DFT results

r²SCAN+rVV10 run on La7AsBr12 (#148) finished: electron occupation of the 4p subshell per arsenic atom = 3.4, centroid of the occupied As 4p PDOS (E_F = 0) = -2.92 eV, electron occupation of the 4p subshell per bromine atom = 5.3, centroid of the occupied Br 4p PDOS (E_F = 0) = -5.08 eV
r²SCAN run on V2Ag2O7 (#15) finished: electron occupation of the 4d subshell per silver atom = 9.3, occupied Ag 4d band center relative to the valence band maximum = -3.03 eV, electron occupation of the 3d subshell per vanadium atom = 2.9, occupied V 3d band center relative to the valence band maximum = -3.82 eV, electron occupation of the 2p subshell per oxygen atom = 4.8, occupied O 2p band center relative to the valence band maximum = -3.10 eV
r²SCAN+U run on URb5O5 (#12) finished: electron occupation of the 4p subshell per rubidium atom = 6.0, centroid of the occupied Rb 4p PDOS (E_F = 0) = -12.34 eV, electron occupation of the 6d subshell per uranium atom = 1.7, centroid of the occupied U 6d PDOS (E_F = 0) = -4.49 eV, electron occupation of the 5f subshell per uranium atom = 2.4, centroid of the occupied U 5f PDOS (E_F = 0) = -3.35 eV
r²SCAN run on AlGa2Zn (#123) finished: electron occupation of the 3p subshell per aluminum atom = 1.8, centroid of the occupied Al 3p PDOS (E_F = 0) = -5.14 eV